Computed values

[DD-PBE0 on r2SCAN+rVV10 geometries] rutile TiO2/SnO2 (110) superlattice, 2 and 2 cation planes in turn, stress-free, space group P-1 (remark: not checked against measurements): theoretical energy band gap = 3.6 eV